{"formula": "wurtzite ZnO", "sg": "P63mc", "case": "Si on Zn's site next to a vacancy of Zn, charge +1, spin 1/2, about C1 symmetry, nucleus: Zn with 4 O at 1.93 to 2.01 Å, 2.01 Å from the atom with the most spin", "xc": "r2SCAN on HSE06 geometries", "remark": "the isotropic part lacks core polarization", "isotropic hyperfine coupling constant of ⁶⁷Zn [MHz]": -18.3, "b(⁶⁷Zn) (hyperfine convention A∥ = a + 2b) [MHz]": 2.75}
{"formula": "InGaZnO4", "sg": "P2/m", "case": "Ga on Zn's site next to Zn on Ga's site, Ga and Zn ordered in rows, charge +1, spin 1/2, about C1 symmetry, nucleus: Zn with 4 O at 1.95 to 2.04 Å, 2.04 Å from the atom with the most spin", "xc": "HSE06", "remark": "the isotropic part lacks core polarization", "isotropic hyperfine coupling constant of ⁶⁷Zn [MHz]": -14.4, "b(⁶⁷Zn) (hyperfine convention A∥ = a + 2b) [MHz]": -1.06}